Simulation summary

Ti3InN2 in P63/mmc, neutral Ti-on-In antisite, 48-atom cell by r²SCAN => N(E) within ~0.4 eV of E_F 0.528 states/eV per atom
TaWS4 in P-6m2, neutral W vacancy, 24-atom supercell by optB88-vdW => N(E) within ~0.4 eV of E_F 0.661 states/eV per atom
Mg4LaCu in P-62m, neutral Mg vacancy (next to 2 Cu, 2 La and 8 Mg), 54-atom supercell by HSE06 => N(E) within ~0.4 eV of E_F 0.530 states/eV per atom
FeMoO4 in F-43m, neutral Mo-on-Fe antisite, 24-atom supercell by mBEEF => N(E) within ~0.4 eV of E_F 0.315 states/eV per atom, spin polarization near the Fermi level -93.09 %, net μ_spin per cell 12 μ_B, largest single-site spin moment (m_max) 3.624 μ_B
PtNi2Si3 in R3m by HISS => N(E) within ~0.4 eV of E_F 0.306 states/eV per atom
TaNb2W2Mo in Amm2, neutral Mo vacancy, 24-atom supercell by r²SCAN => N(E) within ~0.4 eV of E_F 0.789 states/eV per atom
La2RhNiB2N2 in P-4m2, Al substituting for B, 25% Al by r²SCAN => N(E) within ~0.4 eV of E_F 0.323 states/eV per atom
ZrTi2N in Cmmm by PBEsol => N(E) within ~0.4 eV of E_F 0.598 states/eV per atom
Zr2Ti3NbN6 in P3m1, neutral Ti-on-Nb antisite, 48-atom cell by PBEsol => N(E) within ~0.4 eV of E_F 0.389 states/eV per atom
Si3C2Ge in C222 by r²SCAN => N(E) within ~0.4 eV of E_F 0.095 states/eV per atom
Pd7AlGe2 in I4/mmm, neutral Pd vacancy (11-fold site), 30-atom supercell by PBEsol => N(E) within ~0.4 eV of E_F 0.316 states/eV per atom
Ba5Ga5Si in P-6m2 by N12 => N(E) within ~0.4 eV of E_F 0.454 states/eV per atom
Ta2NbWIr in Fmm2 by r2SCAN+rVV10+SOC => N(E) within ~0.4 eV of E_F 0.577 states/eV per atom
RhPd14Ag in Amm2, neutral Ag-on-Pd antisite (site 3 of 7), 48-atom cell by optPBE-vdW => N(E) within ~0.4 eV of E_F 1.656 states/eV per atom, net μ_spin per cell 0.058 μ_B, largest single-site spin moment (m_max) 0.007 μ_B
CaCu3O4 in Pm-3n, neutral O vacancy, 32-atom supercell by PBEsol => N(E) within ~0.4 eV of E_F 0.390 states/eV per atom
Hf2ZrC3 in P-3m1, Zr-site Nb, 12.5% Nb doping by TM => N(E) within ~0.4 eV of E_F 0.161 states/eV per atom
Sc5Si3 in I4/mcm by r²SCAN => N(E) within ~0.4 eV of E_F 0.898 states/eV per atom
Zr2Ir3PtSi4 in P-4m2, neutral Ir vacancy (5-fold site), 40-atom supercell by AM05 => N(E) within ~0.4 eV of E_F 0.394 states/eV per atom
Fe14CoGe in Cmmm, neutral Co-on-Fe antisite (site 1 of 6), 32-atom supercell by r²SCAN => N(E) within ~0.4 eV of E_F 0.518 states/eV per atom, spin polarization near the Fermi level -37.85 %, net μ_spin per cell 76.47 μ_B, largest single-site spin moment (m_max) 2.831 μ_B
SrMnAsO6 in P312, neutral O vacancy, 27-atom supercell by PBEsol => N(E) within ~0.4 eV of E_F 0.138 states/eV per atom, spin polarization near the Fermi level 91.50 %, net μ_spin per cell 8 μ_B, largest single-site spin moment (m_max) 2.438 μ_B
Mg3Y3CuZnGa in P3, neutral Y vacancy, 27-atom supercell by PBEsol => N(E) within ~0.4 eV of E_F 0.785 states/eV per atom
Au4Cu2Li2Zn in C2/m by r2SCAN+SOC => N(E) within ~0.4 eV of E_F 0.261 states/eV per atom, Au4Cu2Zn3–Au4Cu2Li3 mixing energy (C2/m endmembers as reference) -11.07 meV per atom
PdPtSi4 in Fdd2 by rev-vdW-DF2 (remark: doubtful: the k-mesh, or the interpolation on it, may be too coarse) => N(E) within ~0.4 eV of E_F 0.335 states/eV per atom
Co2AlSi2 in P-3m1, Co-site Ga, sublattice concentration 1/12 by AM05 => N(E) within ~0.4 eV of E_F 0.246 states/eV per atom
Ti2VAu in P4/mmm, Au-site Cd, sublattice concentration 1/8 by r2SCAN+rVV10 => N(E) within ~0.4 eV of E_F 1.112 states/eV per atom
Ca6NiAs2 in P-62m, neutral Ca vacancy (11-fold site), 27-atom supercell by PBEsol => N(E) within ~0.4 eV of E_F 0.566 states/eV per atom, spin polarization near the Fermi level -1.14 %, net μ_spin per cell 1.483 μ_B, largest single-site spin moment (m_max) 0.056 μ_B
D019 Ti3Sn in P63/mmc, Pt substituting for Sn, 8.33% Pt by r2SCAN+SOC (remark: doubtful: the average over energy may be far from the value at the Fermi level itself, and can even change the other way) => N(E) within ~0.4 eV of E_F 1.098 states/eV per atom
Ru3Rh2CoAl6 in Immm, neutral Co-on-Ru antisite (site 2 of 2), 24-atom supercell by BLYP => N(E) within ~0.4 eV of E_F 0.374 states/eV per atom
Mg6LaIn2 in P4/mmm, In-site Ga, sublattice concentration 1/8 by rMS-RPBEl => N(E) within ~0.4 eV of E_F 0.404 states/eV per atom
PtTe in R-3m, Pt-site Ca, 3.85% Ca doping by r2SCAN+SOC => N(E) within ~0.4 eV of E_F 0.465 states/eV per atom
ZrSbSe in C2/m, Ge substituting for Sb, 1 in 10 by HSE06 => N(E) within ~0.4 eV of E_F 0.172 states/eV per atom
Cu3In in P63/mmc by r²SCAN => N(E) within ~0.4 eV of E_F 0.306 states/eV per atom